{"formula": "Cd4Se3Te", "sg": "P-4m2", "case": "neutral vacancy on the tellurium sublattice (VTe), 32-atom host supercell, chemical potentials taken from the elemental phases", "xc": "PBEsol", "ΔEf [eV]": 2.51}
{"formula": "RuPtAl4", "sg": "R-3m", "case": "(11-20) surface, 4.1 Å thick film", "xc": "PBEsol", "electronic DOS in a window of about ±0.2 eV centered on the Fermi energy [states/eV per atom]": 0.630}
{"formula": "LaN2", "sg": "C2/c", "case": "(010) surface, 8.2 Å thick film", "xc": "HSE06", "computed energy band gap [eV]": 0.00}
{"formula": "Ba2Pt2In", "sg": "C2/c", "xc": "PBEsol", "heat of formation [eV/atom]": -0.73}
{"formula": "TiNiCo2Al10", "sg": "I4/mmm", "xc": "MS2", "remark": "doubtful: it includes the strain energy of another functional's geometry", "ΔE_mix vs. P4/mmm TiCoAl5 and P4/mmm NiCoAl5 [meV atom⁻¹]": 20.93}
{"formula": "W4MoS10", "sg": "R3m", "case": "substitutional iodine impurity at the sulfur site (IS) (site 5 of 10), 1 of 30 replaced", "xc": "HSE06+D3(BJ)", "computed largest Eg near the Fermi energy [eV]": 0.657, "computed occupied-unoccupied gap [eV]": 0.000}
{"formula": "YInSe3", "sg": "P2_1/m", "case": "(100) surface, 20.9 Å thick film", "xc": "r2SCAN", "average distance from each atom to its closest neighbor [Å]": 2.647, "film thickness t from the outermost nuclear positions [Å]": 18.96, "minimum nearest-neighbour distance [Å]": 2.518}
{"formula": "Bi12SnO20", "sg": "I23", "case": "substitutional sulfur impurity at the oxygen site (SO) (3-fold site), 1 of 20 replaced", "xc": "r2SCAN", "ΔE_sub [eV]": 1.85}
{"formula": "Zr3TiSeTe7", "sg": "P3m1", "case": "substitutional iodine impurity at the tellurium site (ITe) (site 6 of 7), 1 of 21 replaced", "xc": "r²SCAN+D3(BJ)", "ΔE_sub [eV]": -0.45}
{"formula": "FrTl2In", "sg": "P2_1/m", "case": "neutral vacancy on the indium sublattice (VIn), 32-atom host supercell, chemical potentials taken from the elemental phases", "xc": "HSE06", "remark": "doubtful: it includes the strain energy of another functional's geometry", "ΔEf [eV]": 0.32}
{"formula": "Mg3Pb4S7", "sg": "R-3m", "case": "neutral vacancy on the magnesium sublattice (VMg) (site 1 of 2), 42-atom supercell", "xc": "HSE06", "computed largest Eg near the Fermi energy [eV]": 0.691, "computed occupied-unoccupied gap [eV]": 0.000}
{"formula": "HfWN", "sg": "P3m1", "xc": "PET-OMat-S (machine-learned potential)", "second-order elastic constant C44 [GPa]": 102.3, "Hill-averaged Poisson ratio": 0.302, "polycrystalline P-wave velocity [km/s]": 4.988, "transverse sound velocity vt of the polycrystalline aggregate [km/s]": 2.659, "Debye temperature from elastic wave velocities [K]": 369.2}
{"formula": "InAl3AsSb3", "sg": "Cm", "xc": "r²SCAN+SOC", "me* [mₑ]": 0.12}
{"formula": "Sc4Pd2AuIn", "sg": "R-3m", "case": "(11-20) surface, 9.5 Å film", "xc": "PBEsol", "surface energy [J m-2]": 1.21}
{"formula": "Ni10PbSiAs2", "sg": "I4/mmm", "xc": "r2SCAN", "average volume per atom [Å³/atom]": 12.4}
{"formula": "Ta2NbGaN", "sg": "Cmc2_1", "xc": "PET-OMat-S (machine-learned potential)", "average volume per atom [Å³/atom]": 14.7}
{"formula": "fergusonite lanthanum niobate", "sg": "C2/c", "case": "(110) surface, 14.6 Å thick film", "xc": "TPSS", "remark": "doubtful: it includes the strain energy of another functional's geometry", "surface energy [J m-2]": 0.90}
{"formula": "TaRuSi", "sg": "P2_1/m", "case": "(010) surface, 7.4 Å thick film", "xc": "HSE06", "computed energy band gap [eV]": 0.00, "measured": "bulk TaRuSi (oI36, Ima2): band gap 0 eV (a metal, no gap)"}
{"formula": "In7P4As2Sb", "sg": "Imm2", "case": "Cd substituting for In (site 6 of 7), 1 in 14", "xc": "SCAN+rVV10", "remark": "doubtful: it includes the strain energy of another functional's geometry", "ΔE_sub [eV]": 0.87}
{"formula": "PtSSe", "sg": "P-3m1", "xc": "r²SCAN+D3(BJ)", "a [Å]": 3.635, "cell parameter along the c axis [Å]": 10.41, "calculated density [g cm⁻³]": 8.531, "average distance from each atom to its closest neighbor [Å]": 2.439, "mean spacing of neighbouring layers [Å]": 5.206}
{"formula": "Fe2CoPd3", "sg": "P4/mmm", "case": "(101) surface, 10.3 Å thick film", "xc": "SevenNet-l3i5 (machine-learned potential)", "surface energy [J m-2]": 1.79}
{"formula": "tantalum nitride", "sg": "I4_1md", "xc": "MS0", "remark": "doubtful: it includes the strain energy of another functional's geometry", "heat of formation [eV/atom]": -1.08, "measured": "TaN (phase not stated): formation enthalpy -58.2 kcal/mol (298 K)"}
{"formula": "In2AlP2As", "sg": "P3m1", "case": "Cd substituting for In (site 1 of 4), 1 in 16", "xc": "r²SCAN+D3(BJ)", "remark": "doubtful: the moment doesn't fit the electron count, so bands are partly filled on this k-mesh", "computed largest Eg near the Fermi energy [eV]": 0.932, "computed occupied-unoccupied gap [eV]": 0.000}
{"formula": "Mg2YPt9", "sg": "P4/mmm", "case": "substitutional silver impurity at the magnesium site (AgMg), 1 of 4 replaced", "xc": "HSE06", "electronic DOS in a window of about ±0.4 eV centered on the Fermi energy [states/eV per atom]": 0.648}
{"formula": "ZnCd2In3P3Se3", "sg": "Cm", "xc": "PBEsol", "K0 [GPa]": 61}
{"formula": "Ca2CrSbO6", "sg": "P2_1/c", "case": "(010) surface, 8.3 Å thick film", "xc": "r2SCAN", "surface energy [J m-2]": 1.59}
{"formula": "Sc5SiS5", "sg": "C2/m", "case": "(100) surface, 16.5 Å thick film", "xc": "r²SCAN+D3(BJ)", "computed energy band gap [eV]": 0.00}
{"formula": "Zn3Ga2Se6", "sg": "R3", "case": "neutral vacancy on the zinc sublattice (VZn), 44-atom supercell", "xc": "HSE06", "computed largest Eg near the Fermi energy [eV]": 1.585, "computed occupied-unoccupied gap [eV]": 1.585}
{"formula": "Ga2Te3Se2", "sg": "C2/m", "xc": "LDA", "hole effective mass (harmonic mean over directions) [mₑ]": 0.440}
{"formula": "Y3In3Se5S", "sg": "Cm", "xc": "PBEsol", "polycrystalline P-wave velocity [km/s]": 3.550, "transverse sound velocity vt of the polycrystalline aggregate [km/s]": 1.946, "Debye temperature from elastic wave velocities [K]": 215.6}
{"formula": "cubic calcium metasilicate perovskite", "case": "substitutional strontium impurity at the calcium site (SrCa), 25% Sr substitution", "xc": "GW (G0W0@HSE06)", "computed largest Eg near the Fermi energy [eV]": 6.702, "computed occupied-unoccupied gap [eV]": 6.702}
{"formula": "Mg2TeO5", "sg": "C2/c", "case": "In substituting for Mg, 25% In", "xc": "r2SCAN", "computed largest Eg near the Fermi energy [eV]": 2.002, "computed occupied-unoccupied gap [eV]": 0.000}